Simulation summary

crystal & symmetry & case & theory & lowest E_f (antisite pair) [eV] \\
\hline
tetragonal PbLa2Te4 & I-42d, #122 & - & r²SCAN & -0.13 \\
orthorhombic ScCoAl & Amm2, #38 & - & r²SCAN & -0.09 \\
trigonal MgZnO2 & P3m1, #156 & - & r²SCAN & -0.01 \\
Na3AsSe3 & P213 & elements: metals & r²SCAN+rVV10 & 0.55 \\
A15 Mo3Ga & - & - & r²SCAN & 2.64 \\
Cd2SnSiP4 & I-4 & elements: metals & r²SCAN+rVV10 & 0.24 \\
monoclinic RuAsTe & P2_1/c, #14 & - & r²SCAN+rVV10 & 0.60 \\
orthorhombic Fe6GaAl5 & Cmmm, #65 & - & r²SCAN & 0.03 \\
CaMg2Bi2 & P-3m1 & elements: metals & r²SCAN & 1.37 \\
orthorhombic ZrNiSb & Pnma, #62 & - & r²SCAN & 2.77 \\
monoclinic TaNb3Se2 & C2/m, #12 & - & r²SCAN+rVV10 & -0.05 \\
tetragonal MnRhAl2 & P4/mmm, #123 & - & r²SCAN & 0.22 \\